DFT results

compound & space group & case & method & result \\
\hline
Cd5MgSeTe5 & No. 156 & - & r2SCAN & density 5.343 g/cm³; mean distance to the nearest neighbour 2.783 Å; lattice constant a 4.570 Å; lattice constant c 22.40 Å; mean distance from the Cd site to its 4 nearest neighbours 2.816 Å \\
C10H6O6 & C2/c & at 1.5 GPa & DD-PBE0 & computed smallest direct gap 4.592 eV \\
Ba-Mg-Ag compound BaMg2Ag4 & No. 139 & - & r2SCAN & computed band gap 0.00 eV \\
Li-Th-Bi compound Li2ThBi2 & No. 164 & - & PBEsol & hole mass (harmonic mean over directions) 0.270 m_e; shear modulus (Hill average) 21.80 GPa; Young's modulus (Hill average) 55.21 GPa; elastic constant C11 75.95 GPa; elastic constant C12 21.17 GPa \\
C22H18N4O6S2 & No. 14 & uniaxially strained by +1.5% along [100] & HSE06+D3 & computed smallest direct gap 2.160 eV \\
C14H8AuP6O2 & P-1 & at 3 GPa & LDA & density of states within about 0.4 eV of the Fermi level 0.094 states/eV per atom \\
ordered Zr2PtZn0.75Hg0.25 & No. 71 & - & MVS & density of states within about 0.4 eV of the Fermi level 0.927 states/eV per atom \\
PbMgSe2 (lead magnesium selenide) & No. 26 & - & PBEsol & volume 30.2 Å³/atom \\
HfPtSi (hafnium platinum silicide) & No. 189 & fixed TiPtSi cell & r2SCAN & mean distance to the nearest neighbour 2.498 Å; mean distance from the Hf site to its 15 nearest neighbours 2.956 Å \\
Sn2Ge7Si & Cm & - & PBEsol & formation energy 0.04 eV/atom \\
BiMoN3 (bismuth molybdenum nitride) & No. 40 & - & PBEsol+DMFT & largest lasting moment of a d shell in the paramagnet 0.046 μB; largest instantaneous moment of a d shell 1.646 μB \\
RhIn2 & Fm-3m & - & HSE06 & formation energy -0.46 eV/atom \\
BaScTi2O6 (barium scandium titanium oxide) & No. 123 & - & MACE-MPA-0 (machine-learned potential) & bulk modulus 177 GPa \\
SnCdZn2Ca2Ba & No. 160 & - & PET-OMAD-S (machine-learned potential) & bulk modulus 31 GPa \\
Ge4Sn2S3Te3 & No. 156 & - & r2SCAN & lattice constant a 4.070 Å; lattice constant c 21.75 Å; density 5.360 g/cm³; mean distance to the nearest neighbour 2.739 Å \\
V2MoO6 (vanadium molybdenum oxide) & No. 162 & - & PBEsol & computed band gap 0.00 eV \\